Calculated properties

According to ωB97M-V//ωB97X-D3(BJ), gaseous Rh(CO) (name: carbonylrhodium) (remark: not checked against measurements) has an IP_vert of 7.88 eV and an AIE of 7.68 eV.